Computed values

Crystal, Symmetry, Case, Functional, Result
tetragonal GaHfRu2, P4/mmm, 99Ru Mössbauer spectroscopy, r²SCAN, isomer shift at Ru nuclei with respect to a metallic Ru absorber -0.39 mm/s; e²qQ for Ru -0.44 mm/s; electric field gradient (EFG) Vzz at ruthenium nuclei -5.73 ×10²¹ V/m²; quadrupole asymmetry parameter for ruthenium 0.52
cubic Ru2HfSc, Fm-3m, 99Ru Mössbauer spectroscopy, r²SCAN, isomer shift at Ru nuclei with respect to a metallic Ru absorber -0.10 mm/s; e²qQ for Ru 0.00 mm/s
orthorhombic AlRuW, Cmcm, 99Ru Mössbauer spectroscopy, r²SCAN, isomer shift at Ru nuclei with respect to a metallic Ru absorber -0.33 mm/s; e²qQ for Ru 0.30 mm/s; electric field gradient (EFG) Vzz at ruthenium nuclei 3.86 ×10²¹ V/m²; quadrupole asymmetry parameter for ruthenium 0.55
cubic RuMnTaTi, F-43m, 99Ru Mössbauer spectroscopy, r²SCAN, isomer shift at Ru nuclei with respect to a metallic Ru absorber 0.18 mm/s; e²qQ for Ru 0.00 mm/s
trigonal RuCdTeO6, P-31c, 99Ru Mössbauer spectroscopy, r²SCAN, isomer shift at Ru nuclei with respect to a metallic Ru absorber -0.22 mm/s; e²qQ for Ru 1.11 mm/s; electric field gradient (EFG) Vzz at ruthenium nuclei 14.3 ×10²¹ V/m²; quadrupole asymmetry parameter for ruthenium 0.03
rhombohedral Ru3CaO12, R3c, 99Ru Mössbauer spectroscopy, r²SCAN, isomer shift at Ru nuclei with respect to a metallic Ru absorber 0.85 mm/s; e²qQ for Ru 0.63 mm/s; electric field gradient (EFG) Vzz at ruthenium nuclei 8.14 ×10²¹ V/m²; quadrupole asymmetry parameter for ruthenium 0.60
tetragonal TaRuRhO6, P42nm, 99Ru Mössbauer spectroscopy, r²SCAN, isomer shift at Ru nuclei with respect to a metallic Ru absorber -0.31 mm/s; e²qQ for Ru 1.01 mm/s; electric field gradient (EFG) Vzz at ruthenium nuclei 13.0 ×10²¹ V/m²; quadrupole asymmetry parameter for ruthenium 0.21
triclinic C12H9ClN2O2Ru, P-1, 99Ru Mössbauer spectroscopy, r²SCAN+rVV10, isomer shift at Ru nuclei with respect to a metallic Ru absorber -0.03 mm/s; e²qQ for Ru 0.20 mm/s; electric field gradient (EFG) Vzz at ruthenium nuclei 2.64 ×10²¹ V/m²; quadrupole asymmetry parameter for ruthenium 0.40
rhombohedral Ga4Ir2RuCa, R-3m, 99Ru Mössbauer spectroscopy, r²SCAN, isomer shift at Ru nuclei with respect to a metallic Ru absorber -0.71 mm/s; e²qQ for Ru -0.20 mm/s; electric field gradient (EFG) Vzz at ruthenium nuclei -2.55 ×10²¹ V/m²; quadrupole asymmetry parameter for ruthenium 0.00
hexagonal RuVP, P-62m, 99Ru Mössbauer spectroscopy, r²SCAN, isomer shift at Ru nuclei with respect to a metallic Ru absorber -0.28 mm/s
tetragonal Sn6Ru4Ca, I-42m, 99Ru Mössbauer spectroscopy, r²SCAN, isomer shift at Ru nuclei with respect to a metallic Ru absorber -0.50 mm/s; e²qQ for Ru 0.45 mm/s; electric field gradient (EFG) Vzz at ruthenium nuclei 5.77 ×10²¹ V/m²; quadrupole asymmetry parameter for ruthenium 0.38
monoclinic RuMn3Sc2, C2/m, 99Ru Mössbauer spectroscopy, r²SCAN, isomer shift at Ru nuclei with respect to a metallic Ru absorber 0.08 mm/s; e²qQ for Ru -0.45 mm/s; electric field gradient (EFG) Vzz at ruthenium nuclei -5.86 ×10²¹ V/m²; quadrupole asymmetry parameter for ruthenium 0.79